Calculated properties

According to LDA, NbTaSb2 (space group #44) has a formation energy from the elements of -0.12 eV per atom. At the PET-MAD-S 1.6 (machine-learned potential) level, Sb2STe2 (space group P21/m) shows a formation energy from the elements of -0.15 eV per atom. According to PET-OMat-S (machine-learned potential), Rh2NiPtPb8 (space group P422) has a formation energy from the elements of -0.04 eV per atom. According to GGA-PBEsol, SnCdP2 (space group #160) has a formation energy from the elements of -0.01 eV per atom. In experiments on SnCdP2 (I-42d), the formation enthalpy is -89.8 kJ/mol. At the PBEsol+D3(BJ) level, a free-standing 2D crystal of Ge2CO2 (space group #119) (number of layers: 1) (remark: doubtful: it includes the strain energy of another functional's geometry) shows a formation energy from the elements of -0.63 eV per atom. According to PBE+D3(BJ), Ta2PdS3Se3 (space group #8) has a formation energy from the elements of -0.82 eV per atom. According to SCAN, ZrHfNi4Si4 (space group #65) (remark: doubtful: it includes the strain energy of another functional's geometry) has a formation energy from the elements of -0.82 eV per atom. According to PET-OMat-S (machine-learned potential), a free-standing 2D crystal of Hf2Te3S3 (space group #6) (number of layers: 1) (remark: doubtful: it includes the strain energy of another functional's geometry) has a formation energy from the elements of -0.85 eV per atom. At the GGA-PBEsol level, ZrHf2CN2 (space group #139) (remark: doubtful: it includes the strain energy of another functional's geometry) shows a formation energy from the elements of -1.82 eV per atom. At the GGA-PBE level, GaAlLu2O6 (space group #146) shows a formation energy from the elements of -2.92 eV per atom. At the RPBE level, MoW2Si6 (space group #21) (remark: doubtful: it includes the strain energy of another functional's geometry) shows a formation energy from the elements of -0.30 eV per atom. According to GGA-PBE, CdHg5S6 (space group P31m) has a formation energy from the elements of -0.23 eV per atom. At the LDA level, Sn2GeSi7 (space group #8) shows a formation energy from the elements of 0.08 eV per atom. At the rev-vdW-DF2 level, ReW3S4Se4 (space group R3m) (remark: doubtful: it includes the strain energy of another functional's geometry) shows a formation energy from the elements of -0.62 eV per atom. According to SCAN, GaAl2InO6 (space group #146) (remark: doubtful: it includes the strain energy of another functional's geometry) has a formation energy from the elements of -2.64 eV per atom. According to PET-OMat-S (machine-learned potential), ZrSi7C8 (space group #156) has a formation energy from the elements of -0.14 eV per atom. According to PET-OMAD-S (machine-learned potential), Ga3In2YN6 (space group #157) has a formation energy from the elements of -0.48 eV per atom. At the GGA-PBE level, LiPd2AsO4 (space group P4/nmm) shows a formation energy from the elements of -0.97 eV per atom. At the SCAN level, Ga2AlInO6 (space group #146) (remark: doubtful: it includes the strain energy of another functional's geometry) shows a formation energy from the elements of -2.32 eV per atom. At the GGA-PBE level, Cd4ZnSe5 (space group Cm) (remark: doubtful: it includes the strain energy of another functional's geometry) shows a formation energy from the elements of -0.62 eV per atom. According to r²SCAN+D3(BJ), Sb6SeTe8 (space group Cm) has a formation energy from the elements of -0.14 eV per atom. According to GGA-PBE, NbTaSc2O8 (space group #1) has a formation energy from the elements of -3.07 eV per atom. According to GGA-PBEsol, SnGe2 (space group Cm) has a formation energy from the elements of 0.04 eV per atom. According to PET-OMAD-S (machine-learned potential), η-Sn4Au (space group #68) has a formation energy from the elements of -0.11 eV per atom. As measured, Sn4Au (η, Aea2) has a formation enthalpy of -38.7 kJ/mol (273 K).